1. c-[CCHCHCHCHCH]* + O* → c-[CCCHCHCHCH]* + OH* on Ir(211): optB88-vdW//rev-vdW-DF2 (remark: the same calculation in rev-vdW-DF2 missed its lab check) activation energy relative to the separately adsorbed reactants 1.57 eV
2. reaction of Si(CH3)3(OSiH3) with HF in water to give SiF(CH3)3 and SiH3(OH), 1 mol dm⁻³ in pure water, undissociated forms, no explicit solvent: LC-ωPBE-D3(BJ)/SMD//B3LYP-D4 (remark: checked against only a few measurements; the continuum hydrates HF too weakly) ΔG at 25 °C -33.3 kJ mol⁻¹
3. a-Si3N4, reaction Si-N + H2 → Si-H + H-N of one molecule with one Si-N bond, scission of a representative 1.75 Å bond, with 4 N around the attacked silicon and 3 Si around the leaving nitrogen, whose other bonds lie 113° and 123° from it: PBE0-D3(BJ) on r2SCAN+rVV10 geometries (remark: a learned potential made the glass; the attacked bond doesn't fully break) calculated Eg(Γ) at the transition state 5.17 eV, calculated supercell band gap at Γ in the product state 5.14 eV
4. alpha-quartz silicon(IV) oxide in P3221, trigonal, N_{i}, charge -2, spin 1/2, about C1 symmetry, nucleus: O with 2 Si at 1.60 Å, 2.87 Å from the atom with the most spin: PBEsol on HSE06 geometries (remark: this charge is never the stable one) ¹⁷O Fermi contact term -3.92 MHz, axial component of the ¹⁷O hyperfine tensor, (A∥ − A_iso)/2 -1.39 MHz, ¹⁷O nuclear quadrupole coupling e²Qq/h -5.43 MHz, Voronoi spin population of the atom 0.010 electrons
5. hydroxylated monoclinic ZrO2(-111) with 4.5 bridging OH nm⁻², reaction O-H* + HfCp(NMe2)3 → O-Hf(C5H5)(NMe2)2* + HNMe2 (HfCp(NMe2)3 = (cyclopentadienyl)tris(dimethylamido)hafnium), 1.33 nm² surface unit cell, gas-phase pressure of 10 Pa: transition-state theory on optB88-vdW//r2SCAN+rVV10 (remark: not checked against measurements; a lower, reacted state exists) kB T² d ln k_des/dT for the gaseous product at 250 °C 1.27 eV, log10 of the first-order rate constant for desorption of the gaseous product in s⁻¹ at 250 °C 5.5
6. clean (101) surface of anatase TiO2 with 2.6 O nm⁻² exchanged for Br at a ratio of 2 Br per O, reaction O(surface) + 2 HBr(g) → 2 Br(surface) + H2O(g), A = 1.16 nm² per surface cell: rev-vdW-DF2//r2SCAN+rVV10 (remark: not checked against measurements) mean ΔE_rxn from zero up to this coverage -0.95 eV, average ΔE of reaction over the coverage range from 1.7 per nm² to the present coverage -1.03 eV
7. TiB2 (titanium diboride) in P6/mmm, hexagonal, O_{i}, most favorable position, O 1-fold coordinated by B, with respect to O in gaseous O2: r2SCAN+rVV10 on rescaled r2SCAN geometries (remark: not checked against measurements) solution energy E_sol excluding zero-point energy 2.34 eV, impurity solution energy after r2SCAN zero-point correction 2.42 eV
8. H/Si(110), reaction SiHCl3(g) + H* → SiHCl2* + HCl(g) (exchange with a surface group; the two bonds swap partners) at a surface Si atom, lateral cell area of 1.25 nm²: ωB97M-V//r2SCAN+rVV10 (remark: not checked against measurements) E_ads of the unreacted molecule (negative = bound) -0.33 eV, overall reaction energy, from separated reactants to separated products 0.80 eV, energy of reaction from isolated reactants to adsorbed products, before any product desorbs 0.56 eV, desorption energy of the gaseous product 0.24 eV
9. C at the (3 -4 0)/(2 -11 10) Σ75 asymmetric GB (52.2°) of fcc Cu, lowest arrangement found, 8.34 solute atoms per nm²: RPBE (remark: not checked against measurements; the solute changed the boundary's structure; a lower structure may exist) segregation energy per solute, mean, from its most favourable site in bulk Cu (negative if bound) -1.27 eV
10. gas-phase dissociative electron attachment e⁻ + Ni(EtCp)H → Ni(EtCp) + H⁻: PBE0-D3(BJ)//ωB97X-D3(BJ) (remark: not checked against measurements) 0 K thermochemical threshold energy 2.30 eV
11. α-Al2O3 in R-3c, vacancy of Al next to a vacancy of O, charge -1, atom: O with 3 Al at 1.74 to 1.84 Å, 2.0 Å from the defect: PBEsol ΔSCF on r2SCAN geometries (remark: such values missed their lab check) O 1s XPS chemical shift relative to the defect-free host -1.79 eV
12. Cu3Ba2P4 in Ibam, orthorhombic, r2SCAN-relaxed structure, c < a < b: r2SCAN+SOC + Boltzmann transport with a constant mean free path (remark: not checked against measurements) three-axis average of the transverse orbital MR at a field-mean free path product of 100 T nm 1.0 %, three-axis average of the transverse orbital MR at a field-mean free path product of 1000 T nm 26 %, longitudinal orbital magnetoresistance Δρ/ρ at Bℓ = 100 T nm, averaged over three axes 0.29 %, longitudinal orbital magnetoresistance Δρ/ρ at Bℓ = 1000 T nm, averaged over three axes 8.2 %
13. WS2 (4 layers, stacked AbA BcB CaC AbA), stacking notation starts at the bottom, capitals mark anions: rev-vdW-DF2 (remark: not checked against measurements) average electrostatic potential at the atoms of layer 2 relative to those of layer 1 (layers numbered from the bottom) -52.2 mV, average electrostatic potential at the atoms of layer 3 relative to those of layer 2 (layers numbered from the bottom) -61.2 mV, average electrostatic potential at the atoms of layer 4 relative to those of layer 3 (layers numbered from the bottom) -68.8 mV
14. lone Au atom on a substrate-free pristine 1T-PtS2 single layer: rev-vdW-DF2 on r2SCAN+rVV10 geometries (remark: the same calculation in r2SCAN+rVV10 missed its lab check) binding energy at the global-minimum site with respect to the free atom, positive if bound 1.24 eV, saddle-point energy for permeation relative to the free atom 1.17 eV
15. gas-phase reaction Zn(C2H5)(acac) → ZnH(acac) + C2H4, acac: acetylacetonate: ωB97M(2)//PBE0-D3(BJ) (remark: the same calculation in ωB97M-V missed its lab check) molar enthalpy of reaction at 298 K 99.4 kJ mol⁻¹
16. Nb_Mo defect in a free-standing 2H-MoTe2 monolayer: HSE06 hybrid DFT (remark: a lower bound, as the guest's own compounds aren't counted; not checked against measurements) formation energy of the neutral defect, Mo-rich, relative to body-centred cubic Nb -0.57 eV, formation energy of the neutral defect, Te-rich, relative to body-centred cubic Nb -1.57 eV